Cu2 In1 (No. 63), pressurized to 8 GPa
functional: r2SCAN
longest distance from In to its first shell of neighbours: 3.375 Å
change in volume: -6.798 %

Al2 In3 P4 Sb1 (No. 44), uniaxial [100] strain of +0.8%
functional: HSE06
longest distance from In to its first shell of neighbours: 2.754 Å
mean transverse strain: -0.215 %

In1 N4 Sc1 Y2 (No. 65), uniaxial [010] strain of -1%
functional: r2SCAN
longest distance from In to its first shell of neighbours: 2.446 Å
mean transverse strain: 0.274 %

super-Cmcm indium antimonide
functional: PBEsol
longest distance from In to its first shell of neighbours: 3.508 Å